Computed values

Formula  Symmetry  Case  Theory  Remark  Surface energy [J/m²]
discandium carbide(112̄0)  P3̄m1, #164  6.6 Å film  MACE-MPA-0 (machine-learned potential)  -  1.4
Ag₅Sc₆Sn(001)  Immm, #71  7.2 Å film  DFT-PBEsol  -  1.3
Ir2CuO6  P42/mnm  (100) surface, 6.7 Å film  HISS  doubtful: it includes the strain energy of another functional's geometry  1.6
AgAl4  I4/mmm  (101) surface, 5.7 Å film  DFT-PBEsol  -  1.0
RbLaSe2  R-3m  (11-20) surface, 4.4 Å film  optB88-vdW  doubtful: it includes the strain energy of another functional's geometry  0.6
CoV₇(100)  I4/mmm, #139  4.1 Å film  HSE12s  doubtful: it includes the strain energy of another functional's geometry  2.9
AgW₇(100)  Cmmm, #65  7.9 Å film  DFT-PBEsol  -  3.6
PdTl₂(101)  I4/mcm, #140  6.5 Å film  DFT-r2SCAN  -  0.5
Ag₂BiSbSe₄(110)  Imma, #74  11.4 Å film  DFT-PBEsol  -  0.3
Cd₂HgO₃(010)  Imm2, #44  16.2 Å film  DFT-PBEsol  -  0.8
Ag₄CuIn(110)  P4/mmm, #123  8.4 Å film  DFT-PBEsol  -  1.0
Ge₂MnSc₂(100)  P4/mbm, #127  6.5 Å film  DFT-HSE06  not the ground state; doubtful: it includes the strain energy of another functional's geometry  1.6
C₆Hf₅Sc(010)  C2/m, #12  4.9 Å film  DFT-r2SCAN  -  4.0
ordered In₀.₄Al₀.₆P(112̄0)  R3m, #160  4.0 Å film  PET-OMAD-S (machine-learned potential)  -  0.7
MoO₆RbTe(112̄0)  P312, #149  10.7 Å film  DFT-r2SCAN  -  -0.1
BiGeNaTe₃(112̄0)  P3m1, #156  8.6 Å film  DFT-PBEsol  -  0.3
ordered Cd₀.₈Hg₀.₂Se(100)  I4̄m2, #119  6.5 Å film  DFT (LDA)  doubtful: it includes the strain energy of another functional's geometry  0.5
orthorhombic FeLuO₃(001)  -  10.1 Å film  DFT-r2SCAN  -  1.4
Hf₂Rh₃Zr₃(100)  Immm, #71  8.5 Å film  MS-PBEl  doubtful: it includes the strain energy of another functional's geometry  2.1
ordered Ta₀.₅Nb₁.₅CN(112̄0)  P6̄m2, #187  4.5 Å film  mBEEF  doubtful: it includes the strain energy of another functional's geometry  2.8
MoO₈VW₂(100)  Cmm2, #35  10.2 Å film  DFT-PBEsol  doubtful  1.3
Mo₅Ta₄Ti(110)  P4/mmm, #123  6.8 Å film  PET-OMAD-S (machine-learned potential)  -  2.8
AuZr(100)  P4/nmm, #129  12.3 Å film  DFT-r2SCAN  -  1.9
As₂CaCu₂(100)  P4/nmm, #129  6.2 Å film  DFT-HSE06  doubtful: it includes the strain energy of another functional's geometry  0.8